DFT results

RPBE-D3//r2SCAN+rVV10 predicts that XeF2 adsorbed on bare rutile SnO2(110) (coverage 0.78 per nm², reacted: split into XeF (on O) and F (on Sn), 1 Xe-F bond opened) (remark: not checked against measurements; depends on the slab's thickness; other products may be lower) has an adsorption energy with surface reaction, referenced to the gas-phase molecule (exothermic negative) of -1.70 eV.
r2SCAN-D4//ωB97X-D3(BJ) predicts that the gas-phase dissociative electron attachment e⁻ + Ru(dmbd)(CO)3 → Ru(CO)3⁻ + dmbd (dmbd: 2,3-dimethylbutadiene) (remark: not checked against measurements) has a minimum energy thermochemically required for the reaction at 0 K of 0.84 eV.
ωB97X-D3(BJ) predicts that the silyl-transfer reaction Al(CH3)3 + Si2H6 → Al(SiH3)(CH3)2 + SiH3CH3 in the gas phase has an entropy of activation at 298 K with respect to the free reactants (singlet channel, 1 bar standard state) of -182.2 J/(mol K) and a ZPE contribution to ΔH‡ relative to the separated reactants on the singlet surface of 14.3 kJ mol⁻¹.
DFT (LDA) predicts that polar orthorhombic (Pca21) ZrO2 with Mg on 3.12% of the cation sites and compensating vacancies on 1.56% of the O sites ((001) film at -3% biaxial strain, one quasi-random Zr31MgO63 cell, single domain, axis 1 the long one and 3 along the polarization as counted from fluorite) (remark: not checked against measurements) has an elastic tensor component C44 of 79 GPa, an elastic tensor component C55 of 95 GPa and an elastic tensor component C66 of 138 GPa.
DFT-r2SCAN gives the C_{Si}–Al_{Si} pair in beta-N4Si3 (charge -1, atom: N with 1 C at 1.45 Å, 1 Si at 1.73 Å and 1 Al at 1.86 Å, 1.4 Å from the defect) a N Bader charge q (ground state) of -1.82 e and a change in N Bader charge relative to the perfect crystal of 0.49 e.
rev-vdW-DF2 gives the reaction hfac* + HI* → Hhfac* + I* on Rh(111) (Hhfac: hexafluoroacetylacetone (enol), hfac: hexafluoroacetylacetonate) (remark: this method missed its lab check; a lower minimum lies just before the saddle; the top lies below the separated reactants or products) an activation barrier from reactants adsorbed at infinite separation of -0.13 eV.
ωB97M-V//ωB97X-D3(BJ) predicts that the gas-phase ion-pair dissociation e⁻ + RuFCl2 → RuFCl⁺ + Cl⁻ + e⁻ (remark: not checked against measurements) has a minimum energy thermochemically required for the reaction at 0 K of 8.86 eV.
r2SCAN+rVV10 gives host Al-O bond close to the interface of an amorphous Al2O3 film on amorphous InGa3Zn2O8 (0.1 Å into the amorphous InGa3Zn2O8 from interface 1, total charge 0, reaction: among the atoms of Al-O + H2, a step that breaks In-O and H-H and forms In-H, Zn-O and O-H) (remark: one path at one site in one model; not checked against measurements) a ΔE_rxn of 0.92 eV.
DFT-r2SCAN gives an In atom (neighbours O at 2.10, 2.11 and 2.11 Å; nearest metal Zn at 2.74 Å; 2.06 Å from the defect) with the most spin in its sphere at an O vacancy holding one H (charge 0; as H on metal; the missing O was bonded to 2 In, 1 Ga and 1 Zn; nearest metals Zn at 1.6 Å, In at 2.1 Å, In at 2.7 Å, Ga at 3.2 Å and Zn at 3.5 Å) in InGaZnO4 (amorphous, low density, 5.53 g/cm³) (remark: a learned potential made the glass; this form is never the stable one in HSE06) a Ns↑ − Ns↓ in the atom's PAW sphere of 0.156 electrons, a p-projected spin density integrated over the atomic PAW sphere of 0.100 electrons and a d spin density integrated over the atom's PAW sphere of -0.007 electrons.
r2SCAN+rVV10 predicts that HfO2 in the tetragonal P42/nmc phase with 6.25% aluminum and 6.25% phosphorus substitution on the cation sublattice (unstressed, disorder represented by a single Hf28Al2P2O64 quasirandom cell) (remark: the tetragonal cell is distorted, and is tetragonal only on average) has an average Bader charge of Al of 2.59 e, an average Bader charge of Hf of 2.74 e, an average Bader charge of P of 3.87 e and an average Bader charge of O of -1.40 e.
ωB97M-V/C-PCM//B3LYP-D4 with no outer waters and a literature proton hydration energy predicts that the aqueous equilibrium [ZnCl2(H2O)2] ⇌ [ZnCl2(OH)(H2O)]⁻ + H⁺ (remark: the same calculation in ωB97M-V/SMD missed its lab check) has a pK_a at 25 °C of 6.4.
optB88-vdW//rev-vdW-DF2 predicts that the reaction cyclo[C(C(C)(CH))CHCHC(CH2)CHCH]* → cyclo[C(CC)CHCHC(CH2)CHCH]* + CH* on Ru(0001) (remark: not checked against measurements) has an energy change of the surface reaction, each species adsorbed on its own of -0.14 eV.
B2GP-PLYP-D3(BJ)//ωB97X-D3(BJ) predicts that the gas-phase dissociative electron attachment e⁻ + SbH2(OiPr) → SbH2⁻ + OiPr (remark: not checked against measurements) has a minimum energy thermochemically required for the reaction at 0 K of 1.57 eV.
LAK on r2SCAN geometries gives an O atom (bonded to 3 In and 1 Ga; 2.92 Å from the defect) at an O vacancy holding one H (charge -1; as H on metal; the missing O was bonded to 1 In, 1 Ga and 1 Zn; nearest metals Zn at 1.9 Å, In at 2.2 Å, Ga at 2.4 Å, Ga at 3.0 Å and Ga at 3.4 Å) in non-crystalline In–Ga–Zn oxide with [In]:[Ga]:[Zn] = 2:1:1 (remark: such values missed their lab check; a learned potential made the glass; metals trap two of the electrons, and in HSE06 such forms are almost never as stable as charge +1; includes a lasting rearrangement of the glass) a C_Q(¹⁷O) of -2.55 MHz.
PBEsol ΔSCF on r2SCAN+rVV10 geometries predicts that an O atom (in C4H8O; bonded to C, and to Si of the surface) of reacted butanal (turned into C4H9O2 (with OH from the slab, on Si)) on SiO2(101) (α-cristobalite, single SiOH: 4.9 nm⁻²) (coverage 0.61 × 10¹⁴ cm⁻²) (remark: its lab check passed, but had no case like this; other products may be lower) has a BE(O 1s) relative to E_vac of the surface prior to adsorption (single-line experimental calibration) of 537.81 eV and an O 1s BE shift from the substrate signal of -0.13 eV.
ωB97X-D3(BJ) predicts that gaseous RhH(CO)4 has a permanent dipole moment of 0.74 D.
PBEsol + Boltzmann transport with a constant mean free path predicts that orthorhombic Ge7Re3 (Cmcm) (relaxed using the r2SCAN functional, a the shortest axis and c the longest) (remark: not checked against measurements) has a relative resistivity change in a transverse magnetic field (orbital effect, averaged over three axes, B times mean free path of 100 T nm) of 1.2 %, a relative resistivity change in a transverse magnetic field (orbital effect, averaged over three axes, B times mean free path of 1000 T nm) of 65 %, a longitudinal orbital magnetoresistance Δρ/ρ at Bℓ = 100 T nm, averaged over three axes of 0.11 % and a longitudinal orbital magnetoresistance Δρ/ρ at Bℓ = 1000 T nm, averaged over three axes of 2.7 %.
r2SCAN-D4//ωB97X-D3(BJ) predicts that gaseous InCl3(py) (name: trichloro(pyridine)indium) (remark: not checked against measurements) has an ionization energy without geometry relaxation of 9.78 eV, an adiabatic ionization potential of 9.45 eV, an electron affinity at the fixed neutral geometry of 0.91 eV, an adiabatic electron affinity (AEA) of 1.45 eV and an anion vertical electron detachment energy (VEDE) of 1.77 eV.
DD-RSH-CAM gives the P_{Ge} defect in zinc-blende GeSi (F-43m) (remark: a further charge may be stable; this method missed its lab check) a highest stable defect charge state of 1 e and a lower limit of the stable charge states of 0.00 e.
DFT-r2SCAN predicts that a Si dangling bond (backed by two Ge and one Si) near the interface of HfO2/SiO2 on Si0.75Ge0.25(001) strained to Si (0.6 Å into the Si0.75Ge0.25 from interface 4, the lower (001) face of Si0.75Ge0.25 against SiO2, total charge 0, reaction: Si-H + NH3 → Si-NH2 + H2) (remark: one path at one site in one model; the bonds that change differ from those named; an end point may not be fully relaxed; more than one step, with one saddle converged; not checked against measurements) has a ΔETS relative to a lone neutral passivated DB and NH3 gas of 1.63 eV.
rev-vdW-DF2 predicts that the reaction C2* → 2 C* on Sc/Si-terminated ScSi(010) (axes c < a < b) (remark: this method missed its lab check) has an energy barrier for the surface reaction from the adsorbed initial state of 2.56 eV.
PBE0-D3(BJ)/SMD//B3LYP-D4 gives the aqueous cleavage of the Si-O bond of SiF2-O in the ring SiF2O(SiH2O) (a cluster model of strained SiO2) by F⁻ (plus 3 explicit H2O, etchant conc. 1 M, proceeding associatively on a path other than the lowest found) (remark: this method missed its lab check; rough, as a constrained structure stands in for a saddle) a Δ‡G at 25 °C (greatest increase from the reactants or any preceding local minimum) of 51.3 kJ mol⁻¹.
DFT-HSE06 predicts that polar orthorhombic (space group No. 29) Hf0.5Zr0.5O2 co-substituted with Gd (12.5% of cation sites) and Ti (6.25% of cation sites) plus compensating O-site vacancies (3.12% of O sites) (zero external stress, one Hf13Zr13Gd4Ti2O62 SQS supercell, one domain, index 1 for the long axis and 3 for the polar axis, pointing along P relative to fluorite) (remark: not checked against measurements; the polar phase is strongly distorted) has an e33 piezoelectric coefficient of -0.59 C/m2, an e31 piezoelectric coefficient of -0.84 C/m2, an e32 piezoelectric coefficient of -0.55 C/m2, an e15 piezoelectric coefficient of 0.02 C/m2 and an e24 piezoelectric coefficient of 0.65 C/m2.
r2SCAN+rVV10 predicts that HBr on clean monoclinic HfO2(001) (coverage 0.95 per nm², reacted: split into Br (on Hf) and H (on O), 1 Br-H bond opened) (remark: the surface is metastable, as it has a lower form) has an adsorbate Bader charge (all original atoms) of -0.04 e and a vacuum energy level shift on adsorption of 0.27 eV.
HSE06-D3//r2SCAN+rVV10 predicts that EtSH adsorbed on hydroxylated wurtzite ZnO(10-10), with 3.0 terminal OH, 3.0 bridging OH and 3.0 H2O per nm² (coverage 0.75 per nm², reacted: split into C2H5S (on Zn) and OH2 (with OH from the surface, unbound), 1 S-H bond opened) (remark: not checked against measurements; other products may be lower) has an adsorption energy with surface reaction, referenced to the gas-phase molecule (exothermic negative) of -1.00 eV.
scalar-relativistic ωB97M-V gives the Ni–I pair (neutral atoms, isolated) (lowest electronic state found, relative to the separated-atom limit) (remark: not checked against measurements) an interaction potential at an internuclear distance of 0.7 Å of 689.3 eV, an interaction potential at an internuclear distance of 0.8 Å of 422.2 eV, an interaction potential at an internuclear distance of 0.9 Å of 258.4 eV, an interaction potential at an internuclear distance of 1 Å of 157.0 eV, an interaction potential at an internuclear distance of 1.1 Å of 96.77 eV and an interaction potential at an internuclear distance of 1.2 Å of 60.87 eV.
dielectric-dependent range-separated hybrid r2SCAN gives Ti_Mo–V_Te complex in free-standing monolayer 2H-MoTe2 (remark: such values missed their lab check) a (0/+) level relative to the valence band maximum of 0.23 eV, a (0/+) level's depth below the conduction band minimum of 1.67 eV, a (+1/0) charge transition level relative to the vacuum level of -5.17 eV, a (−/0) level relative to the valence band maximum of 0.91 eV, a (−/0) level's depth below the conduction band minimum of 1.00 eV and a (0/-1) charge transition level relative to the vacuum level of -4.49 eV.
B2GP-PLYP-D3(BJ)//ωB97X-D3(BJ) predicts that the gas-phase dissociation InCl2(NiPr2) → InCl2 + NiPr2 (remark: not checked against measurements) has a dissociation energy at 0 K of 2.51 eV.
rev-vdW-DF2 gives hexagonal Al3Hf4 (P6/mmm) a highest phonon wavenumber, LO-TO splitting not included of 411 cm^-1, a ZPE of 0.033 eV/atom and a S_vib at 298 K per mole of formula units of 233.7 J/(mol K).
TASK predicts that an O vacancy near the amorphous Al2O3/β-Ga2O3(-201) interface (1.9 Å deep in the a-Al2O3 layer measured from interface 2, bonded to 3 Al) (remark: one site in one model; a lower structure may be missing; the same calculation in HSE06 missed its lab check) has an effective U for charge state +1 of -1.27 eV.
LAK + Boltzmann transport with a constant relaxation time predicts that hexagonal Lu5Si3 (P63/mcm) (geometry optimized at the r²SCAN level) (remark: the same calculation in r2SCAN missed its lab check on Hall coefficients for a constant mean free path) has a low-field ordinary Hall constant at 295 K for a field applied along the a direction (positive if hole-like) of -15.5 ×10⁻¹⁰ m³/C, a weak-field ordinary Hall constant at 295 K for a c-axis field (positive if hole-like) of -26.0 ×10⁻¹⁰ m³/C and a low-field ordinary Hall constant at 295 K, averaged over field directions (positive if hole-like) of -19.0 ×10⁻¹⁰ m³/C.
CCSD(T)//ωB97X-D3(BJ) predicts that OBr2 → BrO + Br (gas phase) (remark: not checked against measurements) has a dissociation energy at 0 K of 1.30 eV.